Computed values

Calculations on the reaction N-H* + Ru(EtCp)(dmpd) → N-Ru(EtCp)* + Hdmpd (Ru(EtCp)(dmpd) = (2,4-dimethylpentadienyl)(ethylcyclopentadienyl)ruthenium) on amorphous Si3N4 surface with 4.3 NH2 nm⁻² and 4.3 NH nm⁻² (1.16 nm² cell) with r2SCAN+rVV10 (remark: not checked against measurements; its edge-sharing tetrahedra may be unusually reactive; one patch of a glass that a learned potential made; the slab has a lower form) yield a ΔE_r for forming the adsorbed products from the non-interacting reactants of -0.27 eV, a reaction energy including product desorption, relative to the separated reactants of 1.67 eV and an energy cost of desorbing the volatile by-product of 1.94 eV. With LAK with a full core hole on r2SCAN geometries, we obtain for an O atom (neighbours Ga at 1.90 Å (which has 4 O), Ga at 1.96 Å (4 O), In at 2.27 Å (5 O), In at 2.32 Å (5 O); 2.5 Å from the defect) at an O vacancy (charge +2; the missing O was bonded to 1 In and 2 Ga; nearest metals In at 2.1 Å, Ga at 2.2 Å, Ga at 2.3 Å, Ga at 2.7 Å and Ga at 3.2 Å) in a-In-Ga-O (cation ratio In:Ga = 1:1) (remark: such values missed their lab check; a learned potential made the glass; includes a lasting rearrangement of the glass) a chemical shift of the O K absorption edge onset vs. the same atom with the defect absent of 0.13 eV and an O K-edge absorption centroid shift relative to the same atom without the defect of -0.57 eV. Calculations on the gas-phase reaction CuCl(CO) → CuCl + CO with a collision-limit estimate on CCSD(T)//PBE0-D3(BJ) (remark: not checked against measurements) yield a log10(k∞,max/s⁻¹) at 200 °C of -2.3, a log10(k∞,max/s⁻¹) at 300 °C of 1.1 and a log10(k∞,max/s⁻¹) at 400 °C of 3.6. With optB88-vdW//rev-vdW-DF2, we obtain for adsorbed NH2 on the (321) surface of molybdenum (1.11 nm² cell) an average formation energy per adsorbate at a coverage of 0.9 nm⁻², relative to gas-phase NH3 and H2 of -1.75 eV, an average formation energy per adsorbate at a coverage of 3.6 nm⁻², relative to gas-phase NH3 and H2 of -1.67 eV, an average formation energy per adsorbate at a coverage of 5.4 nm⁻², relative to gas-phase NH3 and H2 of -1.52 eV, an average formation energy per adsorbate at a coverage of 7.2 nm⁻², relative to gas-phase NH3 and H2 of -1.42 eV, an average formation energy per adsorbate at a coverage of 9.0 nm⁻², relative to gas-phase NH3 and H2 of -1.29 eV and an average formation energy per adsorbate at a coverage of 10.8 nm⁻², relative to gas-phase NH3 and H2 of -1.12 eV. Calculations on the homogeneous gas reaction Ga(CH3)3 + H → Ga(CH2)(CH3)2 + H2 (abstraction by H) with PBE0-D3(BJ)//ωB97X-D3(BJ) yield an enthalpy of reaction at 298 K of -11.9 kJ mol⁻¹. Calculations on the reaction [C5H7O2]* + Hf(NEtMe)4 → NEtMe* + [C5H7O2]Hf(NEtMe)3* (Hf(NEtMe)4 = tetrakis(ethylmethylamido)hafnium) at a full inhibitor layer of acetylacetone (enol) (bound by Hacac + OH* → C5H7O2* + H2O; 3.3 per nm²) on amorphous HfO2 with 6.7 OH per nm² (1.19 nm² cell, gas at 10 Pa) with transition-state theory on optB88-vdW//r2SCAN+rVV10 (remark: not checked against measurements; a higher saddle may lie on the way; an unconfirmed saddle; crowded by its periodic images; one patch of a glass that a learned potential made; with estimated vibrations) yield a log10 k_fwd (k_fwd in s⁻¹, adsorbed reactant) at 250 °C of -14.0. Calculations on the gas-phase ZrF4···AlH(CH3)2 adduct formed prior to ligand exchange to ZrHF3 and Al(CH3)2F (singlet) with PBE0-D3(BJ)//ωB97X-D3(BJ) (remark: not checked against measurements) yield a ΔH_298 with respect to the isolated reactants of -81.5 kJ mol⁻¹. With HISS, we obtain for V_O near the interfaces of a HfO2/SiO2 bilayer on Si(001) (1.6 Å into the amorphous SiO2 from interface 2, the first interface of SiO2 with HfO2, at a site bonded to 2 Si) (remark: one site in one model; shallow levels aren't counted) a defect charge stable across the Si bandgap of 0.00 e. With HSE06, we obtain for wurtzite-structure Al0.83Sc0.17N with 12.5% of its cation sites occupied by In (stress-free, one quasi-random Al34Sc8In6N48 cell) (remark: this method missed its lab check) a calculated bandgap (counting any defect levels) of 4.2 eV. With rev-vdW-DF2, we obtain for CH3CH2I* on Co(0001) (remark: this method missed its lab check on binding energies) a G_ads (harmonic), 10 Pa, 200 °C of 0.14 eV, a G_ads (harmonic), 10 Pa, 300 °C of 0.38 eV and a G_ads (harmonic), 10 Pa, 400 °C of 0.62 eV. Calculations on a substitutional nitrogen impurity (N_O) in amorphous In-Ga-Zn-O of composition In:Ga:Zn = 1:3:2 (mean over sites) with r2SCAN (remark: a learned potential made the glass; not checked against measurements, and a related check on crystals missed; a single hole may be bound too weakly) yield a U_eff of 0.31 eV. Calculations on a C atom (bonded to 3 H and C) of intact adsorbed BuOH on bare TiN(100) (coverage 0.86 per nm²) with r2SCAN ΔSCF on r2SCAN+rVV10 geometries (remark: not checked against measurements; the hole is probably overscreened in this small cell) yield a core-level C 1s binding-energy shift (relative to C bonded to 3 H and C in gaseous BuOH, after adding the adsorbate-free surface's work function) of -1.44 eV and a final-state (screening) part of the C 1s shift (relative to C bonded to 3 H and C in gaseous BuOH, after adding the adsorbate-free surface's work function) of -2.08 eV. Calculations on the reaction CH3OH* → CH2OH* + H* on Ru(0001) precovered with 1.3 PhEt per nm² (1.59 nm² cell, PhEt: ethylbenzene) with rev-vdW-DF2 (remark: this method missed its lab check on clean surfaces' barriers; any barrier to entering the layer is left out) yield an E_TS − E(gas-phase reactant) of 0.14 eV. With r2SCAN+rVV10, we obtain for ZnO (wurtzite), Na content 8.33% and Y content 8.33% of cation sites (stress-free, one quasi-random Zn40Na4Y4O48 cell) an O effective coordination number of 3.8 and a d_mean(O), bond length of 1.992 Å. Calculations on the reaction Si-OH + H2O → Si-OH + H2O of one molecule with one Si-OH bond in amorphous SiO2 with one OH group per six Si atoms (Si36O75H6 model) (lowest found in a search over such bonds) with rev-vdW-DF2 on r2SCAN+rVV10 geometries (remark: barely checked against measurements; the glass is a bond-switching model; probably about 0.2 eV too low, to judge by coupled cluster on molecules) yield a transition-state energy relative to the gas-phase molecule and pristine glass of 0.62 eV. With r2SCAN+rVV10, we obtain for polar orthorhombic (Pca21) Hf0.5Zr0.5O2 with Y on 12.5% of the cation sites and compensating vacancies on 3.12% of the O sites ((111) film at 0% biaxial strain, one quasi-random Hf14Zr14Y4O62 cell, single domain, axis 1 the long one and 3 along the polarization as counted from fluorite) (remark: not checked against measurements) an elastic tensor component C44 of 73 GPa, an elastic tensor component C55 of 63 GPa and an elastic tensor component C66 of 99 GPa.